Calculated properties

When a neutral F vacancy defect (Vac_F) in a sheet of CdF2 (36-atom simulation cell, F-rich chemical potentials) is calculated with LAK (remark: doubtful: it includes the strain energy of another functional's geometry), the formation energy is 5.07 eV.